Calculated properties

transition-state theory on rev-vdW-DF2//r²SCAN+rVV10 run on Cu (111), bare, bis(ethylcyclopentadienyl)ruthenium adsorbed on a full inhibitor layer of imidazole (bound by imidazole → C3H3N2* + ½ H2; 6.1 per nm²), less one molecule per cell,, supercell area of 1.48 nm² (remark: not checked against measurements; with estimated vibrations) finished: log10(k_des/s⁻¹) for molecular desorption at 150 °C = 12.3
transition-state theory on HSE06-D3(BJ)//r²SCAN+rVV10 run on amorphous HfO2 with 6.7 OH per nm² after the reaction O-H* + MoCp2H2 → O-MoH(C5H5)2* + H2, H2 adsorbed, supercell area of 1.19 nm² (remark: not checked against measurements; one patch of a glass that a learned potential made; the reference surface relaxed to a lower form) finished: log10(k_des/s⁻¹) for molecular desorption at 150 °C = 12.7, log10(k_des/s⁻¹) for molecular desorption at 250 °C = 12.8, log10(k_des/s⁻¹) for molecular desorption at 350 °C = 12.9, log10(k_des/s⁻¹) for molecular desorption at 450 °C = 12.9
transition-state theory on ωB97M-V//r²SCAN+rVV10 run on a-Si3N4 with 4.3 NH2/nm² and 4.3 NH/nm², tetrakis(dimethylamido)hafnium adsorbed on a full inhibitor layer of benzoic acid (bound by PhCOOH + NH2* → C7H5O2* + NH3; 4.3 per nm²), less one molecule per cell,, supercell area of 1.16 nm² (remark: not checked against measurements; one patch of a glass that a learned potential made; the slab has a lower form; with estimated vibrations) finished: log10(k_des/s⁻¹) for molecular desorption at 150 °C = 10.6, log10(k_des/s⁻¹) for molecular desorption at 250 °C = 12.3
transition-state theory on HSE06-D3(BJ)//r²SCAN+rVV10 run on a-SiO2 (4.1 OH/nm²), tetrakis(dimethylamido)hafnium adsorbed on a full inhibitor layer of octylphosphonic acid (bound by OctPO3H2 + OH* → PC8H18O3* + H2O; 4.1 per nm²), supercell area of 1.45 nm² (remark: not checked against measurements; one patch of a glass that a learned potential made; the slab has a lower form; with estimated vibrations) finished: log10(k_des/s⁻¹) for molecular desorption at 150 °C = 11.7
transition-state theory on r²SCAN+rVV10 run on bare TiN(100) surface, Mo(CO)6 adsorbed on a full inhibitor layer of pivalic acid (bound by tBuCOOH → C5H9O2* + ½ H2; 3.9 per nm²), supercell area of 1.78 nm² (remark: not checked against measurements; its electronic state is in doubt; the reference layer relaxed to a lower form; with estimated vibrations) finished: log10(k_des/s⁻¹) for molecular desorption at 150 °C = 12.7
transition-state theory on ωB97M-V//r²SCAN+rVV10 run on amorphous MoO3 with 4.1 OH/nm² (native-oxide model for Mo) after O-H* + MoF6 → O-MoF5* + HF, H2 adsorbed, supercell area of 1.46 nm² (remark: not checked against measurements; one patch of a glass that a learned potential made; the precursor's own reaction is doubtful) finished: log10(k_des/s⁻¹) for molecular desorption at 150 °C = 12.5, log10(k_des/s⁻¹) for molecular desorption at 250 °C = 12.5, log10(k_des/s⁻¹) for molecular desorption at 350 °C = 12.5, log10(k_des/s⁻¹) for molecular desorption at 450 °C = 12.5
transition-state theory on optB88-vdW//r²SCAN+rVV10 run on bare W(110), bis(tert-butylimido)bis(dimethylamido)molybdenum adsorbed on a full inhibitor layer of butanethiol (bound by BuSH → C4H9S* + ½ H2; 6.1 per nm²), 1.48 nm² cell (remark: not checked against measurements; with estimated vibrations) finished: log10(k_des/s⁻¹) for molecular desorption at 150 °C = 11.3, log10(k_des/s⁻¹) for molecular desorption at 250 °C = 12.9
transition-state theory on ωB97M-V//r²SCAN+rVV10 run on Si(100)-(2×1):H with one H per dimer atom, H2 adsorbed on a full inhibitor layer of butylphosphonic acid (bound by BuPO3H2 + H* → PC4H10O3* + H2; 5.1 per nm²), supercell area of 1.18 nm² (remark: r2SCAN+rVV10 missed its lab check on layers' densities and losses) finished: log10(k_des/s⁻¹) for molecular desorption at 150 °C = 12.2, log10(k_des/s⁻¹) for molecular desorption at 250 °C = 12.2, log10(k_des/s⁻¹) for molecular desorption at 350 °C = 12.1, log10(k_des/s⁻¹) for molecular desorption at 450 °C = 12.1
transition-state theory on optB88-vdW//r²SCAN+rVV10 run on θ-phase TaN(0001) capped by one monolayer of NH in the next N positions, Mo(CO)6 adsorbed, supercell area of 0.89 nm² (remark: not checked against measurements; its electronic state is in doubt) finished: log10(k_des/s⁻¹) for molecular desorption at 150 °C = 11.5, log10(k_des/s⁻¹) for molecular desorption at 250 °C = 12.5
transition-state theory on r²SCAN+rVV10 run on amorphous TiO2 with 4.1 OH per nm², carrying the product of O-H* + Ru(cymene)(chd) → O-Ru(cymene)(chd·H)*, H2 adsorbed, 1.46 nm² cell (remark: not checked against measurements; one patch of a glass that a learned potential made) finished: log10(k_des/s⁻¹) for molecular desorption at 350 °C = 13.0, log10(k_des/s⁻¹) for molecular desorption at 450 °C = 13.0
transition-state theory on rev-vdW-DF2//r²SCAN+rVV10 run on Ru(0001) surface covered by a quarter monolayer of oxygen on hcp sites in a (2×2) pattern, bis(ethylcyclopentadienyl)ruthenium adsorbed on a full inhibitor layer of aniline (bound by aniline → C6H6N* + ½ H2; 4.0 per nm²), less one molecule per cell,, supercell area of 1.76 nm² (remark: not checked against measurements; with estimated vibrations) finished: log10(k_des/s⁻¹) for molecular desorption at 150 °C = 11.8
transition-state theory on r²SCAN+rVV10 run on Si0.5Ge0.5(100)-(2×1), with one H on each dimer atom, Si3H8 adsorbed, 1.22 nm² cell (remark: not checked against measurements; one random arrangement of the alloy) finished: log10(k_des/s⁻¹) for molecular desorption at 150 °C = 12.8
transition-state theory on rev-vdW-DF2//r²SCAN+rVV10 run on amorphous WO3 with 4.1 OH per nm² (a model of tungsten's native oxide), carrying the product of O-H* + Mo(NMe2)4 → O-Mo(NMe2)3* + HNMe2, H2 adsorbed, 1.46 nm² cell (remark: not checked against measurements; one patch of a glass that a learned potential made; the precursor's own reaction is doubtful) finished: log10(k_des/s⁻¹) for molecular desorption at 150 °C = 12.8, log10(k_des/s⁻¹) for molecular desorption at 250 °C = 12.8, log10(k_des/s⁻¹) for molecular desorption at 350 °C = 12.7, log10(k_des/s⁻¹) for molecular desorption at 450 °C = 12.7
transition-state theory on rev-vdW-DF2//r²SCAN+rVV10 run on AlN(0001), with NH2 on three in four of the top Al atoms and NH3 on the rest, carrying the product of Ru(chd)(CO)3 → Ru(chd)(CO)2* + CO, H2 adsorbed, supercell area of 1.00 nm² (remark: not checked against measurements; the polar slab has an unscreened field) finished: log10(k_des/s⁻¹) for molecular desorption at 150 °C = 12.8
transition-state theory on r²SCAN+rVV10 run on rutile SnO2(110) with 4.7 nm⁻² terminal OH and 4.7 nm⁻² bridging OH, Mo(CO)6 adsorbed, supercell area of 1.29 nm² (remark: not checked against measurements; sensitive to the slab's thickness) finished: log10(k_des/s⁻¹) for molecular desorption at 150 °C = 12.6
transition-state theory on optB88-vdW//r²SCAN+rVV10 run on amorphous Al2O3 carrying chemisorbed O-Mo(PhEt)(PhEt·H)* (from Mo(PhEt)2 + O-H*, H added to one PhEt), 7.2 OH per nm², H2 adsorbed, supercell area of 2.22 nm² (remark: not checked against measurements; one patch of a glass that a learned potential made; the slab has a lower form) finished: log10(k_des/s⁻¹) for molecular desorption at 150 °C = 12.6, log10(k_des/s⁻¹) for molecular desorption at 250 °C = 12.6, log10(k_des/s⁻¹) for molecular desorption at 350 °C = 12.5, log10(k_des/s⁻¹) for molecular desorption at 450 °C = 12.5